DFT results

kieserite-type ZnSeO<sub>4</sub>·H<sub>2</sub>O by r2SCAN+rVV10 => density 3.99 g/cm³, energy above competing phases -28 meV/atom, cohesive energy 3.69 eV/atom
LiGa2 (space group Imma) by DFT (r2SCAN) => density 4.73 g/cm³, cohesive energy 2.69 eV/atom, states at Fermi level 0.214 per eV per atom
RhTaGe (space group Pnma, No. 62) by DFT (r2SCAN) => density 12.95 g/cm³, energy above competing phases 31 meV/atom, cohesive energy 6.32 eV/atom, states at Fermi level 0.17 per eV per atom
Zr<sub>2</sub>PbGeO<sub>8</sub> (space group I-42m, No. 121) by DFT (r2SCAN) => density 7.16 g/cm³, energy above competing phases 43 meV/atom, cohesive energy 5.93 eV/atom
Al<sub>2</sub>GaSc (space group P4/mmm, No. 123) by DFT (r2SCAN) => density 4.16 g/cm³, energy above competing phases 1 meV/atom, cohesive energy 4.01 eV/atom, states at Fermi level 0.30 per eV per atom
Na3Li2Bi4 (space group I4/mmm) by r2SCAN+rVV10 => density 6.67 g/cm³, energy above competing phases 20 meV/atom, cohesive energy 2.29 eV/atom, states at Fermi level 0.25 per eV per atom
GaSrSi (space group I4<sub>1</sub>md, No. 109) by DFT (r2SCAN) => density 4.35 g/cm³, energy above competing phases 53 meV/atom, cohesive energy 3.60 eV/atom, states at Fermi level 0.40 per eV per atom
NaHSe (space group P21/m) by r2SCAN+rVV10 => density 3.03 g/cm³, energy above competing phases -46 meV/atom, cohesive energy 2.76 eV/atom
Cu<sub>3</sub>NaSe<sub>2</sub> (space group C2/m, No. 12) by DFT (r2SCAN) => density 5.64 g/cm³, energy above competing phases 30 meV/atom, cohesive energy 3.42 eV/atom
LuTeCl (space group P2<sub>1</sub>/m, No. 11) by DFT-PBE => density 5.01 g/cm³, energy above competing phases 75 meV/atom, cohesive energy 4.34 eV/atom
Os<sub>2</sub>La<sub>2</sub>I (space group C2/m, No. 12) by r2SCAN+rVV10 => density 9.08 g/cm³, energy above competing phases -52 meV/atom, cohesive energy 6.10 eV/atom, states at Fermi level 0.56 per eV per atom
SrPb2As2 (space group R-3m) by rev-vdW-DF2 => density 7.12 g/cm³, energy above competing phases -74 meV/atom, states at Fermi level 0.01 per eV per atom
cupric selenide (space group Cmcm, No. 63) by r2SCAN+rVV10 => density 6.12 g/cm³, cohesive energy 3.59 eV/atom, states at Fermi level 0.30 per eV per atom; vs measured: CuSe (P63/mmc): cohesive energy 603 kJ/mol (heats of formation); CuSe (klockmannite, P63/mmc): density 5.99 g/cm³ (natural mineral)
SnGd<sub>2</sub>S<sub>2</sub>Br<sub>4</sub> (space group P-3m1, No. 164) by r2SCAN+rVV10 => density 4.96 g/cm³, energy above competing phases 79 meV/atom, cohesive energy 4.42 eV/atom
TcLuSrH<sub>6</sub> (space group P3m1, No. 156) by DFT (r2SCAN) => density 5.91 g/cm³, energy above competing phases 76 meV/atom, cohesive energy 3.45 eV/atom
Ga<sub>2</sub>InTlSr (space group I-4m2, No. 119) by DFT (r2SCAN) => density 7.12 g/cm³, energy above competing phases 66 meV/atom, cohesive energy 2.75 eV/atom, states at Fermi level 0.16 per eV per atom